Zr3NiRhPdAl3 (P-6) | DFT (r2SCAN) | intraband plasma frequency Ωp 3.0 eV | rms Fermi velocity √⟨v_F²⟩ 0.39 ×10⁶ m/s | Allen–Dynes logarithmically averaged phonon energy 13 meV | ħω̄_2 18 meV | product λ⟨ω²⟩ of electron-phonon coupling strength and mean-square phonon energy 100 meV² | phonon energy ħω where cumulative λ(ω) reaches λ/2 16 meV
rhombohedral CNi3 | DFT (r2SCAN) | plasma frequency along the a axis 3.4 eV | ħω_p,c 4.3 eV
Sc3Se2Si (C2/c) | DFT (r2SCAN) | intraband plasma frequency Ωp 3.8 eV | rms Fermi velocity √⟨v_F²⟩ 0.59 ×10⁶ m/s | total DOS at the Fermi level (both spins) 0.32 per eV per atom | total e–ph coupling constant 0.21 | electron–phonon transport coupling constant λtr 0.26 | phonon energy ħω where cumulative λtr(ω) reaches λtr/2 24 meV
PdSnTm (P-62m) | DFT (r2SCAN) | intraband plasma frequency Ωp 3.3 eV | rms Fermi velocity √⟨v_F²⟩ 0.47 ×10⁶ m/s | Allen–Dynes logarithmically averaged phonon energy 9.6 meV | ħω̄_2 12 meV | product λ⟨ω²⟩ of electron-phonon coupling strength and mean-square phonon energy 49 meV² | phonon energy ħω where cumulative λ(ω) reaches λ/2 10 meV
MgNi3Si6 (R-3m) | DFT (r2SCAN) | intraband plasma frequency Ωp 5.3 eV | rms Fermi velocity √⟨v_F²⟩ 0.85 ×10⁶ m/s | Allen–Dynes logarithmically averaged phonon energy 27 meV | ħω̄_2 32 meV | product λ⟨ω²⟩ of electron-phonon coupling strength and mean-square phonon energy 270 meV² | phonon energy ħω where cumulative λ(ω) reaches λ/2 32 meV
CuAl2-type NiTa2 | PBEsol+SOC | plasma frequency along the a axis 3.4 eV | ħω_p,c 4.2 eV
SeTh (Fm-3m) | PBEsol+SOC | intraband plasma frequency Ωp 5.5 eV | rms Fermi velocity √⟨v_F²⟩ 0.64 ×10⁶ m/s | Allen–Dynes logarithmically averaged phonon energy 7.1 meV | ħω̄_2 11 meV | product λ⟨ω²⟩ of electron-phonon coupling strength and mean-square phonon energy 42 meV² | phonon energy ħω where cumulative λ(ω) reaches λ/2 7.4 meV
Al2CGa (P6_3/mmc) | DFT (r2SCAN) | intraband plasma frequency Ωp 5.6 eV | rms Fermi velocity √⟨v_F²⟩ 1.05 ×10⁶ m/s | Allen–Dynes logarithmically averaged phonon energy 11 meV | ħω̄_2 19 meV | product λ⟨ω²⟩ of electron-phonon coupling strength and mean-square phonon energy 240 meV² | phonon energy ħω where cumulative λ(ω) reaches λ/2 8.6 meV
N2SiTi4 (Cmcm) | DFT (r2SCAN) | plasma frequency along the a axis 3.9 eV | ħω_p,b 2.1 eV | ħω_p,c 2.9 eV
Ga2Zr (Cmmm) | DFT (r2SCAN) | plasma frequency along the a axis 4.6 eV | ħω_p,b 4.5 eV | ħω_p,c 3.5 eV
LaPdCuAl5 (Imm2) | DFT (r2SCAN) | intraband plasma frequency Ωp 4.5 eV | rms Fermi velocity √⟨v_F²⟩ 0.66 ×10⁶ m/s | total DOS at the Fermi level (both spins) 0.32 per eV per atom | total e–ph coupling constant 0.36 | electron–phonon transport coupling constant λtr 0.36 | phonon energy ħω where cumulative λtr(ω) reaches λtr/2 17 meV
LaAuGe (P63mc) | DFT (r2SCAN) | intraband plasma frequency Ωp 1.5 eV | rms Fermi velocity √⟨v_F²⟩ 0.32 ×10⁶ m/s | total DOS at the Fermi level (both spins) 0.20 per eV per atom | total e–ph coupling constant 0.25 | electron–phonon transport coupling constant λtr 0.27 | phonon energy ħω where cumulative λtr(ω) reaches λtr/2 11 meV
C4Ta3Ti (Pm-3m) | DFT (r2SCAN) | intraband plasma frequency Ωp 7.3 eV | rms Fermi velocity √⟨v_F²⟩ 0.87 ×10⁶ m/s | Allen–Dynes logarithmically averaged phonon energy 26 meV | ħω̄_2 42 meV | product λ⟨ω²⟩ of electron-phonon coupling strength and mean-square phonon energy 1100 meV² | phonon energy ħω where cumulative λ(ω) reaches λ/2 19 meV
Ge2Ru2Y (I4/mmm) | DFT (r2SCAN) | plasma frequency along the a axis 3.8 eV | ħω_p,c 5.2 eV
CaPdIn4 (Cmcm) | DFT (r2SCAN) | intraband plasma frequency Ωp 5.3 eV | rms Fermi velocity √⟨v_F²⟩ 0.90 ×10⁶ m/s | total DOS at the Fermi level (both spins) 0.31 per eV per atom | total e–ph coupling constant 0.37 | electron–phonon transport coupling constant λtr 0.37 | phonon energy ħω where cumulative λtr(ω) reaches λtr/2 9.1 meV
GaNdNi (Pnma) | DFT (r2SCAN) | intraband plasma frequency Ωp 2.7 eV | rms Fermi velocity √⟨v_F²⟩ 0.31 ×10⁶ m/s | Allen–Dynes logarithmically averaged phonon energy 11 meV | ħω̄_2 14 meV | product λ⟨ω²⟩ of electron-phonon coupling strength and mean-square phonon energy 97 meV² | phonon energy ħω where cumulative λ(ω) reaches λ/2 12 meV
D011 Al3Ni | DFT (r2SCAN) | intraband plasma frequency Ωp 5.0 eV | rms Fermi velocity √⟨v_F²⟩ 0.70 ×10⁶ m/s | Allen–Dynes logarithmically averaged phonon energy 24 meV | ħω̄_2 28 meV | product λ⟨ω²⟩ of electron-phonon coupling strength and mean-square phonon energy 250 meV² | phonon energy ħω where cumulative λ(ω) reaches λ/2 25 meV
In6LaY5 (Immm) | DFT (r2SCAN) | intraband plasma frequency Ωp 3.3 eV | rms Fermi velocity √⟨v_F²⟩ 0.50 ×10⁶ m/s | total DOS at the Fermi level (both spins) 0.46 per eV per atom | total e–ph coupling constant 0.28 | electron–phonon transport coupling constant λtr 0.38 | phonon energy ħω where cumulative λtr(ω) reaches λtr/2 8.1 meV
CaLaPt2 (Amm2) | PBEsol+SOC | intraband plasma frequency Ωp 4.0 eV | rms Fermi velocity √⟨v_F²⟩ 0.52 ×10⁶ m/s | total DOS at the Fermi level (both spins) 0.52 per eV per atom | total e–ph coupling constant 0.28 | electron–phonon transport coupling constant λtr 0.28 | phonon energy ħω where cumulative λtr(ω) reaches λtr/2 9.7 meV
GaSm3 (Pm-3m) | DFT (r2SCAN) | intraband plasma frequency Ωp 4.0 eV | rms Fermi velocity √⟨v_F²⟩ 0.38 ×10⁶ m/s | total DOS at the Fermi level (both spins) 1.16 per eV per atom | total e–ph coupling constant 1.53 | electron–phonon transport coupling constant λtr 1.49 | phonon energy ħω where cumulative λtr(ω) reaches λtr/2 7.0 meV
PdScY (Pnma) | DFT (r2SCAN) | plasma frequency along the a axis 1.8 eV | ħω_p,b 2.7 eV | ħω_p,c 2.0 eV
BDyNi4 (P6/mmm) | DFT (r2SCAN) | intraband plasma frequency Ωp 3.7 eV | rms Fermi velocity √⟨v_F²⟩ 0.42 ×10⁶ m/s | Allen–Dynes logarithmically averaged phonon energy 18 meV | ħω̄_2 26 meV | product λ⟨ω²⟩ of electron-phonon coupling strength and mean-square phonon energy 160 meV² | phonon energy ħω where cumulative λ(ω) reaches λ/2 17 meV
La4SiSe2S (P2/m) | DFT (r2SCAN) | intraband plasma frequency Ωp 3.7 eV | rms Fermi velocity √⟨v_F²⟩ 0.60 ×10⁶ m/s | total DOS at the Fermi level (both spins) 0.41 per eV per atom | total e–ph coupling constant 0.27 | electron–phonon transport coupling constant λtr 0.32 | phonon energy ħω where cumulative λtr(ω) reaches λtr/2 14 meV
C2GaNb4 (R-3m) | DFT (r2SCAN) | intraband plasma frequency Ωp 4.4 eV | rms Fermi velocity √⟨v_F²⟩ 0.49 ×10⁶ m/s | Allen–Dynes logarithmically averaged phonon energy 21 meV | ħω̄_2 32 meV | product λ⟨ω²⟩ of electron-phonon coupling strength and mean-square phonon energy 480 meV² | phonon energy ħω where cumulative λ(ω) reaches λ/2 22 meV
ClHLu (R-3m) | DFT (r2SCAN) | intraband plasma frequency Ωp 1.5 eV | rms Fermi velocity √⟨v_F²⟩ 0.29 ×10⁶ m/s | total DOS at the Fermi level (both spins) 0.19 per eV per atom | total e–ph coupling constant 0.20 | electron–phonon transport coupling constant λtr 0.24 | phonon energy ħω where cumulative λtr(ω) reaches λtr/2 13 meV
Cu3Ni2Y (P6/mmm) | DFT (r2SCAN) | plasma frequency along the a axis 4.0 eV | ħω_p,c 4.4 eV
A15 SnTa3 | DFT (r2SCAN) | intraband plasma frequency Ωp 3.9 eV | rms Fermi velocity √⟨v_F²⟩ 0.26 ×10⁶ m/s | total DOS at the Fermi level (both spins) 1.66 per eV per atom | total e–ph coupling constant 2.05 | electron–phonon transport coupling constant λtr 2.33 | phonon energy ħω where cumulative λtr(ω) reaches λtr/2 10 meV
BPt (P-3m1) | DFT (r2SCAN) | intraband plasma frequency Ωp 3.3 eV | rms Fermi velocity √⟨v_F²⟩ 0.74 ×10⁶ m/s | Allen–Dynes logarithmically averaged phonon energy 12 meV | ħω̄_2 35 meV | product λ⟨ω²⟩ of electron-phonon coupling strength and mean-square phonon energy 140 meV² | phonon energy ħω where cumulative λ(ω) reaches λ/2 9.8 meV
BNNb2 (Cmcm) | DFT (r2SCAN) | intraband plasma frequency Ωp 4.8 eV | rms Fermi velocity √⟨v_F²⟩ 0.58 ×10⁶ m/s | total DOS at the Fermi level (both spins) 0.28 per eV per atom | total e–ph coupling constant 0.58 | electron–phonon transport coupling constant λtr 0.76 | phonon energy ħω where cumulative λtr(ω) reaches λtr/2 21 meV
Ni2Sc2Sn (P4/mbm) | PBEsol+SOC | plasma frequency along the a axis 3.2 eV | ħω_p,c 5.8 eV
Nb3S2 (I4/mmm) | DFT (r2SCAN) | intraband plasma frequency Ωp 4.2 eV | rms Fermi velocity √⟨v_F²⟩ 0.55 ×10⁶ m/s | Allen–Dynes logarithmically averaged phonon energy 20 meV | ħω̄_2 23 meV | product λ⟨ω²⟩ of electron-phonon coupling strength and mean-square phonon energy 260 meV² | phonon energy ħω where cumulative λ(ω) reaches λ/2 20 meV
Rh2Th (P6_3/mmc) | DFT (r2SCAN) | intraband plasma frequency Ωp 2.5 eV | rms Fermi velocity √⟨v_F²⟩ 0.42 ×10⁶ m/s | Allen–Dynes logarithmically averaged phonon energy 8.8 meV | ħω̄_2 11 meV | product λ⟨ω²⟩ of electron-phonon coupling strength and mean-square phonon energy 32 meV² | phonon energy ħω where cumulative λ(ω) reaches λ/2 9.2 meV